Computed values

Formula & Symmetry & Case & Method & Remark & Result \\
\hline
α-cristobalite SiO$_{2}$(101) with a single-silanol density of 4.9 nm⁻² & - & reaction O-SiHCl2* + NH3 → O-SiCl2(NH2)* + H2 (co-reactant's ligand exchange; following O-H* + SiHCl3 → O-SiHCl2* + HCl; the grafted Si is bonded to one O of the surface), slab area 1.63 nm² per cell & transition-state theory on HSE06-D3(BJ)//r2SCAN+rVV10 with a ωB97M-V cluster correction & r2SCAN+rVV10 missed its lab check on barriers & log10 of the rate constant (s⁻¹) for reaction from the adsorbed state at 300 °C -1.3; log10 of the rate constant (s⁻¹) for reaction from the adsorbed state at 400 °C 0.7 \\
oxidative attack of H$_{2}$O$_{2}$ on the Ge–Si bond of the GeH$_{2}$(SiH$_{3}$)–SiH$_{3}$ cluster model of SiGe in water & - & explicit solvation by 6 further H2O, 1 mol/L etchant, a pathway other than the lowest identified, oxidation proceeding in one step & ωB97M-V/C-PCM//B3LYP-D4 & this method missed its lab check; ωB97M-V's barriers for Ge and SiGe are far above those from measured etch rates & Δ‡G at 25 °C (greatest increase from the reactants or any preceding local minimum) 133.6 kJ/mol \\
Si$_{2}$N$_{2}$O & Cmc2$_{1}$, orthorhombic & O$_{N}$–F$_{O}$, charge +1, spin 1/2, about C1 symmetry, nucleus: O with 3 Si at 1.72 to 1.86 Å, part of the defect, 1.86 Å from the atom with the most spin & HSE & this charge is never the stable one & p-orbital spin population in the atom's PAW sphere 0.060 electrons \\
gas-phase dissociative electron attachment e⁻ + MnCp(CO)(PH3) → Mn(CO)(PH3)⁻ + Cp & - & - & r2SCAN-D4//ωB97X-D3(BJ) & not checked against measurements; a ground state's spin is unsure & thermochemical onset at 0 K 3.15 eV \\
amorphous In-Zn oxide (In:Zn = 5:1) & - & O atom (bonded to 4 In; 3.60 Å from the defect) at an O vacancy (charge 0; the missing O was bonded to 2 In and 1 Zn; nearest metals In at 1.2 Å, In at 2.1 Å, Zn at 2.2 Å, Zn at 3.1 Å and In at 3.4 Å) & r²SCAN & such values missed their lab check; a learned potential made the glass & nuclear quadrupole coupling constant C_Q of ¹⁷O 3.38 MHz; quadrupole asymmetry parameter η 0.36 \\
the reaction Ru(C6H6)(tmm)* + O* → Ru(cyclo[CCHCHCHCHCH])(tmm)* + OH* on Ru(0001) precovered with 10.1 O per nm² & - & 1.59 nm² cell, tmm: trimethylenemethane & RPBE//rev-vdW-DF2 & only an estimate, as no saddle converged & ΔE‡ from the separately adsorbed reactants 1.28 eV \\
Ru/Si-terminated CsCl-type RuSi(110) precovered with 14.4 Si per nm², with SiF$_{3}$ adsorbed & - & cell cross-section 0.97 nm^2 & rev-vdW-DF2 & - & shortest Si(adsorbate)–Si(surface) bond length 2.34 Å; adsorbate F–Si bond length 1.60 Å \\
reaction TaCp(NH)* + H* → Ta(NH)* + CpH* on N-terminated ε-TaN(10-11) & - & - & RPBE//rev-vdW-DF2 & the saddle has no imaginary mode on a rigid slab; the surface itself rearranges; the saddle is only one stage's, and another may be higher; DFT didn't follow the whole path; the saddle is mainly another motion than the bond's breaking & ΔE‡ from the separately adsorbed reactants 3.82 eV \\
amorphous Si3N4 with 4.3 NH2 and 4.3 NH per nm² & - & loss peak (mostly the symmetric N-H stretch of weakly hydrogen-bonded NH2 bonded to Si) in the infrared difference spectrum (after less before, reacting groups only, field normal to the surface, 20 cm-1 line width) of the step N-H* + SiMe3(NMe2) → N-SiMe3* + HNMe2, 1.2 nm² cell & r2SCAN+rVV10 & not checked against measurements; one small patch, and a learned potential made the glass; the product may have lower forms & loss of infrared intensity per cell, expressed as that of a single line of equal height 2.2 km/mol \\
amorphous Al2O3 between TaN(001) electrodes & - & model's 2 Al atoms bonded to three O and one N in the amorphous Al2O3 in a stack & PBEsol on r2SCAN geometries & atoms' shifts narrowly missed their lab check; one small model of the interface; the stack has a lower, rebuilt form; the shift's zero is unsure by a few tenths of an eV; the frozen core made Al's shifts 12% off in test molecules & average Al 2p binding energy shift without final-state screening, with zero at the mean line in amorphous Al$_{2}$O$_{3}$ at a distance of 3 to 5.5 Å from the metal -0.38 eV; lowest initial-state Al 2p chemical shift referenced to the mean peak position in amorphous Al$_{2}$O$_{3}$ between 3 and 5.5 Å from the metal -0.63 eV; highest initial-state Al 2p chemical shift referenced to the mean peak position in amorphous Al$_{2}$O$_{3}$ between 3 and 5.5 Å from the metal -0.13 eV \\
reaction SiH$_{3}$N(CH$_{3}$)$_{2}$* → N(CH$_{3}$)$_{2}$* + SiH$_{3}$* on Si-terminated TaSi$_{2}$(10$\bar{1}$2) whose surface already holds 7.9 CH$_{3}$O per nm² & - & cell cross-section 1.53 nm^2 & optB88-vdW//rev-vdW-DF2 & the same calculation in rev-vdW-DF2 missed its lab check on clean surfaces' barriers; the surface itself rearranges; the layer rearranges into a lower form than its reference; an adsorbed state may be short-lived; it may split as it lands; the layer has a lower arrangement that the search missed; counts from the reactant's rearranged layer; the top may be too high, as its layer is in a higher form than the reactant's; the search may have missed a lower arrangement of the layer; may include a further rebuilding of the surface; only an estimate, as no saddle converged & intrinsic activation energy of the surface step, from the adsorbed reactant 1.61 eV \\
amorphous oxide of In and Zn in the atomic ratio 1:2 & - & O atom (neighbours In at 2.05 Å (which has 4 O), In at 2.20 Å (6 O), In at 2.45 Å (6 O), In at 2.49 Å (6 O); 2.19 Å from the defect) at an O vacancy (charge +2; the missing O was bonded to 2 In and 2 Zn; nearest metals In at 2.2 Å, Zn at 2.2 Å, In at 2.3 Å, Zn at 2.8 Å and Zn at 3.4 Å) & LAK ΔSCF on r2SCAN geometries & not checked against measurements; a learned potential made the glass; without the cell's charged background, about 0.2 eV higher per unit of positive charge & ΔE$_{B}$(O 1s) with respect to the pristine-film O average 0.27 eV \\